DFT results

Task: estimate the DFT-PBEsol result for the (100) surface of TaP2 (C2/m) (3.9 Å film).
Answer: work function φ 4.24 eV

Q: What does rev-vdW-DF2 give for the (001) surface plane of PtW (Pmma, #51) (15.0 Å thick film)?
A: The work function φ is 5.42 eV.